Simulation summary

Within PW91, FeYAsS (P4/nmm) (spins ferromagnetic) is found to have a magnetic moment of 0.5 μB/atom. CdSiCO (P3m1, trigonal) was studied in PBEsol, where its volume per atom equals 14 Å³/atom. wurtzite AlP was studied in WC, where its average electron effective mass equals 0.32 m_e. langasite-type Ba$_{3}$Ga$_{3}$Si$_{2}$NbO$_{14}$ (+3.6% shear deformation between [1$\bar{1}$00] and [0001]) was studied in PBEsol, where its E$_{strain}$ equals 3.142 meV/atom and its shear stress equals 1.953 GPa. Within PBE, ordered TiSi$_{0.5}$Ge$_{0.5}$ (Pmmm, orthorhombic) is found to have a volume per atom of 15 Å³/atom. Within SevenNet-l3i5 (machine-learned potential), face-centered cubic Ti is found to have a K$_{0}$ of 111 GPa. Experiment gives Ti (α (hcp), P63/mmc) a bulk modulus of 105.1 GPa. Within PET-OMat-S (machine-learned potential), intermetallic TiTa (Cmmm, orthorhombic) is found to have a minimum optical phonon frequency ω$_{min}$ at the Γ point (imaginary modes negative) of -38.81 1/cm. InGa$_{2}$N$_{3}$ (indium gallium nitride) (P6$_{3}$mc, hexagonal) (+2% uniaxial deformation along [11$\bar{2}$0]) was studied in r2SCAN, where its unit-cell parameter a equals 3.303 Å, its c equals 16.19 Å, its mass per unit volume equals 6.349 g cm⁻³, its mean distance to the closest neighbouring atom equals 1.976 Å, its shortest Ga nearest-neighbour distance equals 1.929 Å and its distance from gallium to the furthest atom in its first coordination sphere equals 2.017 Å. ordered MnAs$_{0.25}$P$_{0.75}$ (P$\bar{6}$m2, hexagonal) was studied in LDA, where its magnetic moment equals 1.2 μB/atom. Mn3FeNi12 (P4/mmm) (+3% biaxial strain in the (001) plane) was studied in PBEsol, where its magnetic moment equals 1.2 μB/atom. TaSnPt$_{2}$Se$_{8}$ (tantalum tin platinum selenide) (P2/m, monoclinic) was studied in rev-vdW-DF2, where its enthalpy of formation equals -0.4 eV/atom. MoTaAs$_{2}$Cl$_{2}$ (Cm, monoclinic) was studied in PBE+D3(BJ), where its enthalpy of formation equals -0.4 eV/atom.